Calculated properties

compound  symmetry  case  theory  remark  result
TiSi2  Fddd  Ga migration by the vacancy mechanism, on Si's site, paired with a vacancy of Si, axes a < b < c  RPBE on r2SCAN geometries  not checked against measurements; activation energies built on it missed their lab check  migration energy in the (001) plane 0.65 eV; upper bound on the barrier to 3D long-range migration, Em 0.77 eV; energy of the highest solute–vacancy exchange transition state above the lowest-energy solute–vacancy pair 0.62 eV
monoclinic gallium oxide  -  Pd hopping between interstitial positions, path: the lowest for long-range travel along one line, charge +2  PBEsol  not checked against measurements  activation energy for migration 1.13 eV
Ti2CN  #141  Ag hopping between interstitial positions, an ordered alloy  optB86b-vdW on r2SCAN geometries  not checked against measurements  Em along [100] 1.79 eV; 3D migration barrier 1.81 eV; highest saddle-point energy along the Ag diffusion path relative to bulk Ag 12.21 eV; E_int − E_min, with E_int for the true interstitial and E_min for the lowest-energy form, on a host site 0.96 eV; migration barrier for purely interstitial diffusion, without occupying a host lattice site 0.85 eV
diffusion of the interstitial H in bulk diamond-cubic Si  -  charge 0  r2SCAN  not checked against measurements  diffusion barrier 0.39 eV
CuAl2  I4/mcm  Cu on Al's site paired with one Al vacancy  PBEsol  the same calculation in r2SCAN missed its lab check on diffusion in compounds; a lower path may exist  activation energy for migration within the ab plane 0.65 eV; Q⊥c (formation plus migration), stoichiometric crystal at 300 °C 2.65 eV; Em along c 0.57 eV; activation energy for diffusion along c (formation + migration), stoichiometric crystal at 300 °C 2.57 eV
W (tungsten)  #229  vacancy-assisted diffusion of substitutional Si on W sites, path: the lowest for long-range travel  PBEsol  -  activation energy for migration 1.85 eV
Nb (niobium)  #229  vacancy-mediated migration of Cu, on Nb's site, paired with a vacancy of Nb  optB86b-vdW on r2SCAN geometries  not checked against measurements  3D migration barrier 1.01 eV; energy of the highest solute–vacancy exchange transition state above the lowest-energy solute–vacancy pair 1.01 eV; solute–vacancy binding enthalpy at 0 K (positive when the pair is bound) 0.30 eV
Mo2N (dimolybdenum nitride)  #141  Ni hopping between interstitial positions  RPBE on r2SCAN geometries  not checked against measurements; the host's order may not be its lowest; the perfect host can distort, which makes this less sure; the ideal crystal is unstable in this method; a lower, rearranged form of the interstitial may be missing  3D migration barrier 2.05 eV; highest saddle-point energy along the Ni diffusion path relative to bulk Ni 4.22 eV
diffusion of the pair of substitutional Cu and a vacancy on N sites along the Σ5 (310)[001] symmetric tilt grain boundary in rock-salt TiN  -  -  RPBE  not checked against measurements  Em along [001] 4.31 eV; Em along [1-30] 3.33 eV; lowest-direction migration energy relative to bulk 0.77 eV; migration barrier in the easiest direction minus the bulk's, plus the segregation energy -3.34 eV
InGaZnO4 (IGZO)  #10  Br hopping between interstitial positions, with its cations ordered, path: the lowest for long-range travel along one line, charge +1  HSE06  not checked against measurements  activation energy for migration 1.21 eV
TaC (tantalum carbide)  #225  vacancy-mediated migration of Ti, on Ta's site, paired with a vacancy of Ta  PBEsol on r2SCAN geometries  not checked against measurements; activation energies built on it missed their lab check  3D migration barrier 5.63 eV; energy of the highest solute–vacancy exchange transition state above the lowest-energy solute–vacancy pair 4.74 eV
HfB2 (hafnium diboride)  #191  Ru hopping between interstitial positions  PBEsol on r2SCAN geometries  not checked against measurements  migration energy in the (001) plane 2.38 eV; upper bound on the barrier to 3D long-range migration, Em 3.26 eV; E_int − E_min, with E_int for the true interstitial and E_min for the lowest-energy form, on a host site 2.11 eV; migration barrier for purely interstitial diffusion, without occupying a host lattice site 0.27 eV
NbSi2 (niobium disilicide)  #180  native Nb interstitial  PBEsol  the same calculation in r2SCAN missed its lab check on diffusion in compounds  Em along c 0.94 eV; activation energy for diffusion along c (formation + migration), stoichiometric crystal at 300 °C 6.82 eV
bixbyite indium oxide  #206  As hopping between interstitial positions, path: the lowest for long-range travel, charge +3  PBEsol  not checked against measurements  activation energy for migration 1.53 eV
MoSi2 (molybdenum disilicide)  #139  Li hopping between interstitial positions  PBEsol on r2SCAN geometries  not checked against measurements  migration energy in the (001) plane 1.98 eV; 3D migration barrier 2.94 eV
Si_ad on Si-terminated B20-RhSi(110)  -  ideal cut, lowest-energy termination  PBEsol  the same calculation in r2SCAN missed its lab check on pure metals' adatoms  migration barrier parallel to [001] 0.70 eV; Arrhenius activation energy for diffusion (formation + migration) in direction [001], stoichiometric material at 300 °C 1.49 eV; Em (⊥ [001]) 0.89 eV; activation energy for diffusion perpendicular to [001] (formation + migration), stoichiometric crystal at 300 °C 1.69 eV
diffusion of the Al vacancy along the Σ5 (310)[001] symmetric tilt grain boundary in CsCl-type IrAl  -  -  RPBE  not checked against measurements  Em along [001] 0.91 eV; Em along [1-30] 3.08 eV; lowest-direction migration energy relative to bulk -1.30 eV; migration barrier in the easiest direction minus the bulk's, plus the segregation energy -0.94 eV
Sc adatom on Al-terminated L12 Al3Sc(210)  -  ideal cut, lowest-energy termination  r2SCAN  this method missed its lab check on pure metals' adatoms; a lower path may exist; uses lower magnetic states in which it wasn't relaxed; this ideal face wouldn't be stable in equilibrium  Em (⊥ [001]) 2.12 eV
NbC  Fm-3m  W migration by the interstitial mechanism  PBEsol on r2SCAN geometries  not checked against measurements; the ideal crystal is unstable in this method  3D migration barrier 0.31 eV; highest saddle-point energy along the W diffusion path relative to bulk W 10.72 eV
Al adatom on Al/Ti-terminated D022 Al3Ti(112)  -  ideal cut  PBEsol  the same calculation in r2SCAN missed its lab check on pure metals' adatoms; this ideal face wouldn't be stable in equilibrium  migration barrier parallel to [11-1] 0.56 eV; Arrhenius activation energy for diffusion (formation + migration) in direction [11-1], stoichiometric material at 300 °C 1.18 eV; Em (⊥ [11-1]) 0.50 eV; activation energy for diffusion perpendicular to [11-1] (formation + migration), stoichiometric crystal at 300 °C 1.12 eV; ΔE_mig (⊥ [11-1], relative to lowest metastable state on path) 0.20 eV
the Ca vacancy on Ca-terminated CrB-type CaSi(010)  -  ideal cut, lowest-energy termination  r2SCAN  this method missed its lab check on pure metals' adatoms; uses lower magnetic states in which it wasn't relaxed  migration barrier parallel to [001] 1.36 eV; Arrhenius activation energy for diffusion (formation + migration) in direction [001], stoichiometric material at 300 °C 2.22 eV; Em (⊥ [001]) 1.63 eV; activation energy for diffusion perpendicular to [001] (formation + migration), stoichiometric crystal at 300 °C 2.50 eV
YSi (yttrium monosilicide)  #63  native Y interstitial  r2SCAN  this method missed its lab check on diffusion in compounds  Em (∥ a) 0.81 eV; total activation enthalpy of diffusion along [100], ΔHf + ΔHm, at stoichiometry and 300 °C 7.37 eV; activation energy for migration along [010] 1.45 eV; activation energy for diffusion along b (formation + migration), stoichiometric crystal at 300 °C 8.01 eV; Em along c 1.23 eV; activation energy for diffusion along c (formation + migration), stoichiometric crystal at 300 °C 7.79 eV
diffusion of the O vacancy along the Σ13 (510)[001] symmetric tilt grain boundary in rock-salt MgO  -  charge 0  PBEsol  not checked against measurements; not relaxed in its magnetic state  Em along [001] 2.89 eV; Em along [1-50] 3.28 eV; lowest-direction migration energy relative to bulk -1.36 eV; migration barrier in the easiest direction minus the bulk's, plus the segregation energy -2.01 eV
MoN (molybdenum mononitride)  #62  vacancy-mediated migration of Al, on Mo's site, paired with a vacancy of Mo, axes b < c < a  optB86b-vdW on r2SCAN geometries  not checked against measurements; the perfect host can distort, which makes this less sure; a structure wasn't relaxed in its final electronic state; activation energies built on it missed their lab check  Em along [010] 2.98 eV; upper bound on the migration barrier within the (100) plane 3.31 eV; upper bound on the barrier to 3D long-range migration, Em 3.57 eV; energy of the highest solute–vacancy exchange transition state above the lowest-energy solute–vacancy pair 1.62 eV
3C-silicon carbide  #216  Zn hopping between interstitial positions, path: the lowest for long-range travel, charge +2  r2SCAN  not checked against measurements  activation energy for migration 1.83 eV; volume of migration, defined as +∂Em/∂p 1.2 Å3; slope of migration energy vs. tensile biaxial strain in the (001) plane -24 meV/%; lowest (signed) strain coefficient of the migration energy among orientations, under uniaxial tension along [110] -54 meV/%; upper limit over orientations of the slope of hopping barrier versus tensile strain, uniaxial loading along [110] 29 meV/%
Al3Lu  #221  V_Al–V_Lu complex  PBEsol  the same calculation in r2SCAN missed its lab check on diffusion in compounds; a lower path may exist  activation energy for migration 1.82 eV; Q (formation plus migration), stoichiometric crystal at 300 °C 4.53 eV
Nb4N3  I4/mmm  W migration by the interstitial mechanism  optB86b-vdW on r2SCAN geometries  not checked against measurements; a lower path may be missing  migration energy in the (001) plane 2.75 eV; 3D migration barrier 2.92 eV; highest saddle-point energy along the W diffusion path relative to bulk W 10.45 eV
Al adatom on Al/Y-terminated C15 Al2Y(110)  -  ideal cut, lowest-energy termination  PBEsol  the same calculation in r2SCAN missed its lab check on pure metals' adatoms; this ideal face wouldn't be stable in equilibrium  migration barrier parallel to [-110] 1.53 eV
HfO2  Pca21  Si migration by the interstitial mechanism, path: the lowest for long-range travel along one line, charge 0  r2SCAN  not checked against measurements  activation energy for migration 1.41 eV
Zr4Al3  #191  native Al interstitial  RPBE  the same calculation in r2SCAN missed its lab check on diffusion in compounds; a lower path may exist  activation energy for migration within the ab plane 0.22 eV; Q⊥c (formation plus migration), stoichiometric crystal at 300 °C 4.17 eV; Em along c 1.02 eV; activation energy for diffusion along c (formation + migration), stoichiometric crystal at 300 °C 4.97 eV
NiSi  Pnma  Li migration by the vacancy mechanism, on Si's site, paired with a vacancy of Si, axes b < a < c  RPBE on r2SCAN geometries  not checked against measurements; activation energies built on it missed their lab check  Em along [010] 1.06 eV; upper bound on the barrier to 3D long-range migration, Em 1.40 eV; energy of the highest solute–vacancy exchange transition state above the lowest-energy solute–vacancy pair 0.30 eV
W2N (ditungsten nitride)  #141  Ta hopping between interstitial positions  optB86b-vdW on r2SCAN geometries  not checked against measurements; the host's order may not be its lowest; a lower path may be missing  Em along [100] 1.16 eV; 3D migration barrier 1.69 eV; highest saddle-point energy along the Ta diffusion path relative to bulk Ta 8.54 eV; migration barrier for purely interstitial diffusion, without occupying a host lattice site 0.72 eV